crystal, space group, theory, mean interband ε2 from 800 to 2500 nm
orthorhombic Ba4RhO, "Cmcm, #63", r²SCAN, 15
VAl, Pmma, r²SCAN, 37
monoclinic Hf5P6, "C2/m, #12", r²SCAN, 12
tetragonal VCo2Rh, "P4/mmm, #123", r²SCAN, 47